Calculated properties

formula, space group, method, volume per atom [Å3/atom]
CuAl3As2S2, P-4m2, DFT (LDA), 20